Simulation summary

Formula & Space group & Case & Theory & Result \\
\hline
Mg$_{8}$SeTe$_{7}$ & No. 25 & +4.5% [010] uniaxial strain & DFT-PBEsol & hole effective mass (harmonic mean over directions) 0.418 m_e; energy relative to the unstrained structure 6.272 meV per atom; uniaxial stress (tension positive) 1.355 GPa \\
AlNi$_{7}$ & No. 10 & - & DFT-r2SCAN & total magnetic moment per atom 0.49 μB per atom \\
Ag$_{3}$NbSe$_{2}$Te$_{2}$ & No. 42 & - & PBEsol+DMFT & calculated VBM–CBM gap 0.52 eV \\
SnO2 & - & sheet & DFT (LDA) & valence band maximum below the vacuum level 8.69 eV \\